First-principles data

With RPBE, we obtain for a neutral fluorine vacancy (V_F) (site 2 of 3) in Mg₃ZnF₈ [Immm, #71] (36 atoms/cell) a net spin moment of the cell of 1 μB and a largest spin moment on one atom of 0.112 μB.
Calculations on a neutral titanium vacancy (V_Ti) in hafnium titanate [I-4m2, #119] (30 atoms/cell) with PBE yield a net spin moment of the cell of 4 μB and a largest spin moment on one atom of 0.366 μB.
With r2SCAN, we obtain for an antimony-on-sulfur substitution (Sb_S) in manganous sulfide [R-3m, #166] (on 1 of 14 sublattice sites) a net spin moment of the cell of 1 μB and a largest spin moment on one atom of 4.311 μB.
With LDA+U, we obtain for a neutral V-on-Mg antisite in NaMgVO4 [Cmcm] (28-atom cell) a net spin moment of the cell of 3 μB and a largest spin moment on one atom of 2.425 μB.